Calculated properties

We ran SevenNet-l3i5 (machine-learned potential) on MgZnIn4Si2N8 [Amm2] and found that its ΔE$_{f}$ is -0.43 eV/atom.
When a neutral Sc vacancy in Y3ScO [Pm-3m] (35-atom cell) is calculated with GGA-PBEsol, the DOS within ~0.4 eV of E$_{F}$ is 1.110 states/eV per atom.
We ran r²SCAN on the (11-20) surface of Mo2GaB [P63/mmc] (7.7 Å film) and found that its calculated band gap E$_{g}$ is 0.00 eV.
When Si-site Al (5-fold site) in Mg$_{5}$Si$_{3}$ [Fmmm, orthorhombic] (on 1 of 12 sublattice sites) is calculated with PET-MAD-S 1.6 (machine-learned potential), the substitution energy E$_{sub}$ is 0.84 eV.
When Fe$_{5}$PtPd$_{4}$ [P4/mmm, tetragonal] is calculated with GGA-PBEsol, the lowest zone-centre optic mode frequency (negative when imaginary) is 51.95 1/cm.
When a neutral As monovacancy (site 1 of 2) in B$_{3}$N$_{2}$As [P3m1, trigonal] (48-atom supercell, referenced to the pure elements) is calculated with GGA-PBEsol, the formation enthalpy is -1.69 eV.
We ran GGA-PBEsol on the (11$\bar{2}$0) surface of ζ-V$_{4}$C$_{3}$ (7.2 Å thick) and found that its calculated band gap E$_{g}$ is 0.00 eV.
We ran LDA on Sn substituting for Al (11-fold site) in delta-Al3Ni2 [P-3m1] (1 in 18) (remark: doubtful: it includes the strain energy of another functional's geometry) and found that its substitution energy E$_{sub}$ is 0.59 eV.
We ran EAM (force field) on Fe$_{5}$CoPd$_{3}$Pt [Pmm2, orthorhombic] and found that its modulus of rigidity (Hill average) is 51.30 GPa, its modulus of elasticity (Hill average) is 139.9 GPa, its highest zone-center phonon frequency of the computed cell is 253.6 1/cm, its mixing enthalpy with respect to Pmmm Fe$_{5}$CoPt$_{4}$ and Pmmm Fe$_{5}$CoPd$_{4}$ is 8.726 meV atom⁻¹, its Hill-averaged Poisson ratio is 0.364 and its longitudinal wave speed c$_{L}$ in a polycrystal is 4.670 km s⁻¹.
When neutral Mo on the Mn site in MoMn$_{2}$Al [Fm$\bar{3}$m, cubic] (32-atom supercell, referenced to the pure elements) is calculated with GGA-PBEsol, the formation enthalpy is 1.06 eV.
We ran r²SCAN on B2CuIr5Mg2 [P4/mbm, No. 127] and found that its unit-cell parameter a is 9.345 angstrom and its c-axis lattice parameter is 2.914 angstrom.
When a neutral Al-on-S antisite (site 2 of 3) in Li5AlS4 [P21/m] (40-atom cell) is calculated with HSE, the calculated widest DOS gap near the Fermi level E$_{F}$ is 1.649 eV, the calculated ε(lowest unoccupied) − ε(highest occupied) is 1.337 eV, the net spin magnetisation per cell is 1 μ_B and the highest spin moment of any atom is 0.225 μ_B.
When the (001) surface of NbRuP [Pnma, orthorhombic] (7.1 Å thick) is calculated with HSE, the vacuum work function is 4.02 eV.
When Ga-site Si in La$_{4}$GaSn$_{3}$ [Pmm2, orthorhombic] (on 1 of 4 sublattice sites) is calculated with LDA (remark: doubtful: it includes the strain energy of another functional's geometry), the substitution energy E$_{sub}$ is -0.11 eV.
When Cr-site vanadium in CrWN$_{2}$ [Cm, monoclinic] (on 1 of 8 sublattice sites) is calculated with HSE, the net spin magnetisation per cell is 1.533 μ_B and the highest spin moment of any atom is 3.290 μ_B.
We ran HSE on Sr2ScNbO6 [P21/c] and found that its calculated widest DOS gap near the Fermi level E$_{F}$ is 4.629 eV and its calculated ε(lowest unoccupied) − ε(highest occupied) is 4.629 eV.
We ran r²SCAN on the (100) surface of MnFe7 [I4/mmm] (7.9 Å film) and found that its DOS within ~0.2 eV of E$_{F}$ is 0.790 states/eV per atom, its spin polarization near the Fermi level is -61.87 % and its highest spin moment of any atom is 4.126 μ_B.
We ran DD-r²SCANH on neutral S on the Br site in ScBi$_{2}$S$_{4}$Br [C2/m, monoclinic] (48-atom supercell) and found that its calculated widest DOS gap near the Fermi level E$_{F}$ is 1.697 eV, its calculated ε(lowest unoccupied) − ε(highest occupied) is 1.697 eV and its net spin magnetisation per cell is 1 μ_B.
We ran GGA-PBEsol on Ti substituting for Mo in MoNi5 [F-43m] (1 in 4) and found that its unit-cell parameter a is 6.457 angstrom, its mean distance between the dopant and its 16 nearest neighbours is 2.720 angstrom and its ΔV$_{atom}$/V$_{atom}$ is 0.182 %.
When a neutral Mn-on-Sb antisite in CrMnSb2O8 [Cmmm] (24-atom cell) is calculated with r²SCAN (remark: not the ground state), the mean radial displacement of the defect's first coordination shell (positive outward) is -0.034 angstrom and the max. displacement of host atoms is 0.081 angstrom.
When the (11$\bar{2}$0) surface of Mo$_{3}$Ru$_{2}$Ni [P$\bar{6}$m2, hexagonal] (6.8 Å thick) is calculated with LDA, the DOS within ~0.2 eV of E$_{F}$ is 1.067 states/eV per atom.
We ran PBEsol+DMFT on Cd-site vanadium in Cd$_{2}$HgTe$_{3}$ [C2, monoclinic] (12.5% V doping) and found that its largest paramagnetic-state d-shell local moment at long times is 3.118 μ_B and its largest instantaneous d-shell magnetic moment is 3.283 μ_B.
We ran vdW-DF2 on the (010) surface of Ti$_{6}$WAl$_{5}$ [Cmmm, orthorhombic] (12.3 Å thick) (remark: doubtful: it includes the strain energy of another functional's geometry) and found that its surface energy per unit area is 1.48 J/m^2.
We ran HSE on the (110) surface of Hf2RuRh [Fm-3m] (4.6 Å film) (remark: doubtful: it includes the strain energy of another functional's geometry) and found that its surface energy per unit area is 1.87 J/m^2.